Within ωB97M-V//ωB97X-D3(BJ), the Sc–S bond in gas-phase ScS (remark: not checked against measurements) is found to have a D_0 of 4.56 eV. an isolated neutral Cl–Tl atom pair (lowest electronic state found) was studied in scalar-relativistic r2SCAN, where its energy of the HOMO with the atoms 1.3 Å apart equals -4.12 eV, its energy of the HOMO with the atoms 1.4 Å apart equals -4.27 eV, its energy of the HOMO with the atoms 1.5 Å apart equals -4.48 eV, its energy of the HOMO with the atoms 1.6 Å apart equals -4.73 eV, its energy of the HOMO with the atoms 1.8 Å apart equals -5.34 eV and its energy of the HOMO with the atoms 2 Å apart equals -5.96 eV. Within DFT (r2SCAN), an O atom (bonded to 2 In and 2 Zn at 1.95 to 2.27 Å) in a-In–Ga–Zn–O with cation ratio In:Ga:Zn = 1:1:2 (defect-free, quenched sample 4) (remark: such values missed their lab check; a learned potential made the glass) is found to have an electric quadrupole coupling constant C_Q of the O-17 nucleus of 2.54 MHz and a quadrupole asymmetry parameter η of 0.36. Within RPBE on rescaled r2SCAN geometries, cleavage along a (111) plane decorated with H interstitials in Rh (metallic rhodium) [Fm-3m, #225] (4.0 H per nm² or 1 per 4 primitive cells of the plane, neutral cell, cut between atomic planes 2.19 Å apart) (remark: not checked against measurements; may be of another magnetic state) is found to have an ideal work of separation to form two relaxed surfaces of 3.19 J m⁻². the surface reaction NH3* + Cl* → NH2* + HCl* on the Al-terminated (001) surface of θ-CuAl2 was studied in r2SCAN+rVV10//rev-vdW-DF2 (remark: the same calculation in rev-vdW-DF2 missed its lab check; a lower minimum lies just before the saddle), where its energy barrier measured from the isolated adsorbed reactants equals 1.78 eV. Within HISS, O interstitial in amorphous Ga-Zn-O (Ga:Zn = 5:1) (at a site where it rests at charge 0 as a peroxide ion, with O bonded to Ga at 1.90 Å, and O bonded to Ga at 1.92 Å, Ga at 2.01 Å) (remark: a learned potential made the glass; not checked against measurements, and a related check on crystals missed; one site in one model) is found to have a (0/2-) transition level below the conduction band of 2.02 eV and a (0/2-) transition level above the valence band of 2.28 eV. the aqueous conversion of [Cu(C7H3NO4)(H2O)2] (square pyramidal, doublet, ligand bound by 2 carboxyl O and 1 ring N) to [Cu(C7H3NO4)(H2O)3] (octahedral, doublet, ligand bound by 2 carboxyl O and 1 ring N) (balanced by liquid water; ligand, in any protonation state: dipicolinate) was studied in r2SCAN-D4/SMD//B3LYP-D4 with no outer waters (remark: not checked against measurements), where its standard Gibbs free energy change at 25 °C equals 6.8 kJ mol⁻¹. Within LDA on r2SCAN+rVV10 geometries, Y in place of Hf paired with a vacancy of O at the 180° domain wall on (010) in polar orthorhombic (Pca21) Hf0.5Zr0.5O2 (with the tetragonal pattern kept and the polar layers in register, cations ordered in planes that alternate along c, charge +1, defect at (0, 0, 0) and (0.25, -0.25, 0.25) of the non-polar parent's cell, 3-fold O site, one defect per 53 Å² of wall) (remark: not checked against measurements; uncorrected for its images' field, which can attract the wall) is found to have an abs(E_domain 1 − E_domain 2) of the defect of 0.111 eV. Within RPBE//r2SCAN+rVV10, the reaction HCl(g) → Cl(surface) + 1/2 H2(g) on TiN(100) + 2.8 Cl/nm² (adsorbed on the bare surface) (0.71 nm² cell) (remark: not checked against measurements) is found to have an average reaction energy from zero to this coverage of -1.24 eV. the reaction Ni(iPr-dad)* → Ni* + iPr-dad* on Al/Ni-terminated NiAl(110) (iPr-dad: 1,4-diisopropyl-1,4-diazabutadiene) was studied in rev-vdW-DF2 (remark: this method puts whole depositions too far uphill), where its reaction energy E_rxn, non-interacting separate adsorbates equals 0.25 eV. Within B2GP-PLYP-D3(BJ)//ωB97X-D3(BJ), the reaction RhFCl2(g) + e⁻ → RhCl2⁺(g) + F(g) + 2e⁻ (remark: not checked against measurements; a ground state's spin is unsure) is found to have a thermodynamic energy threshold E_thr at 0 K of 12.82 eV. The reaction 1/2 Br2(g) → Br(surface) on initially unpassivated copper (100) surface with bromine adsorbed to an areal density of 11.8 atoms/nm² (1.01 nm² cell) was studied in RPBE//r2SCAN+rVV10 (remark: r2SCAN+rVV10 missed its lab check; a rebuilt layer, which a real surface needn't reach), where its average reaction energy from zero to this coverage equals -0.96 eV and its coverage-averaged reaction energy, 7.9 nm⁻² → this coverage equals -0.34 eV. Within DFT (LDA), the Sr3Ti2O7 member of the Ruddlesden-Popper homologous series ((001) film clamped to the lattice of SrVO3, space group Ccce) (remark: not checked against measurements) is found to have a strain-induced energy change ΔE from the zero-stress state of 113.4 meV per formula unit, a mean in-plane stress (positive for tension) of -5.9 GPa and a biaxial strain (positive = tensile) of -1.91 %. The P self-interstitial (P_i) in InP (indium(III) phosphide) (charge +2, spin 1/2, about C3v symmetry, nucleus: In with 4 P at 2.54 to 2.63 Å, 3.42 Å from the atom with the most spin, mean of 3 alike) was studied in r2SCAN on HSE06 geometries (remark: this charge is never the stable one; the isotropic part lacks core polarization; in a test radical the isotropic part was over 25% off the all-electron value), where its isotropic hyperfine coupling constant a_iso for ¹¹⁵In equals 96.7 MHz and its b(¹¹⁵In) (A∥ = a + 2b) equals 6.51 MHz. Within RPBE//r2SCAN+rVV10, the reaction N(surface) + 3/2 F2(g) → 3 F(surface) + 1/2 N2(g) on restructured clean β-Si3N4(0001) after N-to-F exchange of 5.3 N nm⁻² at 3 F per N removed (1.50 nm² cell) (remark: not checked against measurements; a rebuilt layer, which a real surface needn't reach; its edge-sharing tetrahedra may be unusually reactive) is found to have an average reaction energy from zero to this coverage of -11.99 eV. the reaction Ru(chd)(CO)3* → Ru(cyclo[CH2CHCHCHCHCH])(CO)3* + H* on Ru(0001) precovered with 7.5 CO per nm² (1.59 nm² cell, chd: 1,3-cyclohexadiene) was studied in optB88-vdW//rev-vdW-DF2 (remark: the same calculation in rev-vdW-DF2 missed its lab check on clean surfaces' barriers; the barrier may be too high, as the path starts above the reactants' lowest state; it binds differently on the clean surface; the clean surface's cell may differ in width), where its transition-state destabilisation relative to the clean surface, both energies referenced to the gas (positive = less stable) equals 1.35 eV.